Calculated properties

wurtzite AlN [P63mc], interstitial O, charge -1, spin 1/2, about Cs symmetry, nucleus: Al with 5 N at 1.92 to 2.05 Å, 2.05 Å from the atom with the most spin | r²SCAN on HSE06 geometries (remark: this charge is never the stable one; the isotropic part lacks core polarization) | ²⁷Al isotropic hyperfine coupling constant -14.0 MHz | axial hyperfine coupling constant b of ²⁷Al with A∥ = a + 2b 4.84 MHz
α-Al2O3 [R-3c], Si on Al's site next to interstitial H, charge -1, spin 1/2, about C3 symmetry, nucleus: Al with 6 O at 1.88 to 1.96 Å, 3.1 Å from the atom with the most spin | r²SCAN on HSE06 geometries (remark: the isotropic part lacks core polarization) | ²⁷Al isotropic hyperfine coupling constant -6.14 MHz | axial hyperfine coupling constant b of ²⁷Al with A∥ = a + 2b 0.74 MHz